When trigonal ordered Ga0.5Al0.5N (P3m1) is calculated with RPBE, the volume is 11 Å³ per atom.
We ran PBEsol on rhombohedral CoNiSi4 (R-3m) and found that its lattice constant a is 3.771 Å and its lattice constant c is 18.50 Å.
When B substituting for C (site 1 of 4) in SnSi3C4 (P3m1) (under -1.5% of biaxial strain in the (0001) plane (on the ordered crystal's own axes), 1 in 16) is calculated with r2SCAN, the substitution energy is 1.9 eV.
When trigonal Mn2P2As3Cl3 (P31m) is calculated with PET-OMat-S (machine-learned potential) (remark: doubtful: it includes the strain energy of another functional's geometry), the formation energy is -0.3 eV per atom.
We ran PBE on a neutral Ge vacancy (next to 2 Ge and 2 Si) in Si2GeSn (Cm) (36-atom cell, from the pure elements) and found that its formation energy is 2.6 eV.
When a (100)-oriented surface of orthorhombic ordered Hf0.5Zr0.5O2 (Pmmn) (3.5 Å thick film) is calculated with SevenNet-l3i5 (machine-learned potential), the surface energy is 0.8 J/m².
We ran r2SCAN on trigonal VSi2 (P3112) and found that its density of states within about 0.4 eV of the Fermi level is 0.437 states/eV per atom.
We ran HSE03 on a (100)-oriented surface of tetragonal ordered Zr0.5Ti0.5O2 (I-4m2) (5.8 Å thick film) and found that its ionization energy is 7.5 eV.
When Sn3SiGe3C (P3m1) is calculated with PBEsol, the formation energy is 0.5 eV per atom.
We ran AM05 on Bi substituting for Te in Sn2S3Te (P3m1) (1 in 4) (remark: doubtful: it includes the strain energy of another functional's geometry) and found that its substitution energy is 0.0 eV.
When a Se_F center in LiF (on 1 of 16 sublattice sites) is calculated with PBE (remark: doubtful: it includes the strain energy of another functional's geometry), the substitution energy is 7.8 eV.
We ran rVV10 on Bi substituting for Zr in Ti2ZrS6 (P-3m1) (1 in 4) (remark: doubtful) and found that its net spin moment of the cell is 0.472 μB and its largest spin moment on one atom is 0.039 μB.
When a neutral N interstitial in KCu4Se3 (P4/mmm) (32-atom cell, from the pure elements) is calculated with PET-OMAD-S (machine-learned potential), the formation energy is 1.8 eV.
We ran SCAN on a (11-20)-oriented surface of rhombohedral BiP (R3m) (6.1 Å thick film) and found that its ionization energy is 4.8 eV.
When the (001) surface of PdNiSi2 (P21/m) (11.8 Å film) is calculated with PBEsol, the density of states within about 0.2 eV of the Fermi level is 0.431 states/eV per atom.
We ran r²SCAN+rVV10 on an atomically thin sheet of orthorhombic AgBiOCl2 (Cmcm) (2 layers thick) (remark: doubtful: the cells may differ in a second way, such as a distortion that only some of them made, so their differences needn't come from the stated change) and found that its electron affinity is 3.8 eV.